Simulation summary

* AsNiPd (#189), uniaxial strain ∥ [11-20]: +3.6%: rSCAN electronic density of states near the Fermi level (within about 0.2 eV) 0.630 states/eV per atom